Calculated properties

| Crystal | Symmetry | Case | Theory | Remark | Result |
|---|---|---|---|---|---|
| orthorhombic Pb5Sn3S8 | Pmm2 | neutral sulfur vacancy defect (site 2 of 6), 32-atom simulation cell | SCAN0 | doubtful: the cells may differ in a second way, such as a distortion that only some of them made, so their differences needn't come from the stated change | computed largest eigenvalue gap in the neighborhood of the Fermi level 1.026 eV; computed electronic gap between occupied and empty levels 1.026 eV |
| MgInSnBi | P4mm | - | DFT (LDA) | doubtful: it includes the strain energy of another functional's geometry | formation energy from the elements -0.1 eV atom⁻¹ |
| monoclinic RuRhCrFeP4 | Pm | - | MACE-MPA-0 (machine-learned potential) | - | VRH shear modulus G 83.47 GPa; Young's modulus (Voigt–Reuss–Hill average) 214.3 GPa; largest normal-mode wavenumber at the simulation cell's Brillouin-zone center 378.6 1/cm; energy relative to the composition-weighted average of RuRhFe2P4 and RuRhCr2P4 in their Pm forms 8.052 meV atom⁻¹; Hill-averaged Poisson ratio 0.283; isotropic aggregate V_P 6.256 km s⁻¹ |
| tetragonal scandium oxyorthosilicate | I41/amd | - | MACE-MPA-0 (machine-learned potential) | - | single-crystal elastic constant C44 83.97 GPa; Hill-averaged Poisson ratio 0.270; isotropic aggregate V_P 9.144 km s⁻¹; polycrystalline transverse sound velocity 5.134 km s⁻¹; Debye temperature from elastic constants 728.4 K |